With HSE06, we obtain for ordered In$_{0.125}$Ga$_{0.875}$Sb (F$\bar{4}$3m) a formation energy of -0.2 eV/atom.

Calculations on the barium arsenide BaAs$_{2}$ (P2$_{1}$/m) with PBEsol yield a formation energy of -0.8 eV/atom.